Calculated properties

PBEsol+D3(BJ) gives a Sb substitutional on Ge in Li$_2$CaGeSO$_3$ (Cm, No. 8) (1 out of 4) a net spin moment of the cell of 1 μB and a largest spin moment on one atom of 0.173 μB.
LDA gives a neutral Hf-site vacancy in rutile hafnium oxide (P4$_2$/mnm, No. 136) (24-atom simulation cell) (remark: doubtful: the moment doesn't fit the electron count, so bands are partly filled on this k-mesh) a net spin moment of the cell of 3.659 μB and a largest spin moment on one atom of 0.563 μB.
RPBE predicts that a F substitutional on O (site 1 of 4) in ScAlTa$_2$O$_8$ (Imm2, No. 44) (1 out of 24) (remark: doubtful) has a net spin moment of the cell of 0.000 μB and a largest spin moment on one atom of 0.000 μB.
LDA gives a neutral In vacancy in InGa2P3 (I-4m2) (30-atom cell) a net spin moment of the cell of 1.015 μB and a largest spin moment on one atom of 0.164 μB.
HSE06 gives a neutral Al-on-As antisite (site 3 of 5) in Al8As7Bi (Pmm2) (32-atom cell) (remark: doubtful) a net spin moment of the cell of 0.000 μB.
PBEsol gives a neutral Hf-on-La antisite in LaYHf$_2$O$_7$ (Imma, No. 74) (44-atom simulation cell) (remark: doubtful) a net spin moment of the cell of 0.112 μB and a largest spin moment on one atom of 0.009 μB.
LDA predicts that an In substitutional on Sn in Sn$_2$TiGeSe$_8$ (P$\bar{4}$, No. 81) (1 out of 4) (remark: doubtful: the moment doesn't fit the electron count, so bands are partly filled on this k-mesh) has a net spin moment of the cell of 0.739 μB and a largest spin moment on one atom of 0.046 μB.
vdW-DF-C09 predicts that an Au substitutional on Mg (site 2 of 2) in ordered Mg$_{0.8}$Zn$_{0.2}$O (R$\bar{3}$m, No. 166) (1 out of 16) (remark: doubtful: the moment doesn't fit the electron count, so bands are partly filled on this k-mesh) has a net spin moment of the cell of 0.749 μB and a largest spin moment on one atom of 0.330 μB.
PBE predicts that C substituting for N (3-fold site) in InAl2N3 (Cmc21) (5.56% C) has a net spin moment of the cell of 1 μB and a largest spin moment on one atom of 0.328 μB.
PBE gives As substituting for S (next to 1 Ca and 3 Cd) in CdHgCa2S4 (P3m1) (1 in 16) a net spin moment of the cell of 1 μB and a largest spin moment on one atom of 0.385 μB.
PBEsol predicts that C substituting for N (site 6 of 8) in Ge3Si3N8 (Pm) (1 in 16) has a net spin moment of the cell of 1 μB and a largest spin moment on one atom of 0.345 μB.
vdW-DF gives neutral F in an interstitial position in stishovite (silica) (P4$_2$/mnm, No. 136) (biaxially strained by +1.2% in the (001) plane, cell of 24 atoms) a net spin moment of the cell of 1 μB and a largest spin moment on one atom of 0.509 μB.
PBEsol gives a neutral Ge-site vacancy in Ge$_3$N$_4$ (germanium nitride) (I$\bar{4}$3d, No. 220) (28-atom simulation cell) a net spin moment of the cell of 4 μB.
PBE+D3(BJ) gives a neutral Ga-site vacancy (site 5 of 5) in Ga$_5$AlN$_3$P$_3$ (P3m1, No. 156) (48-atom simulation cell) (remark: doubtful) a net spin moment of the cell of 0.000 μB and a largest spin moment on one atom of 0.000 μB.
r2SCAN gives a neutral native N interstitial in ScGaAl$_2$N$_4$ (Pm, No. 6) (32-atom simulation cell) a net spin moment of the cell of 1 μB and a largest spin moment on one atom of 0.209 μB.
LDA predicts that Zn substituting for Ga in a sheet of GaSe (1 in 18) (remark: doubtful) has a net spin moment of the cell of 0.000 μB and a largest spin moment on one atom of 0.000 μB.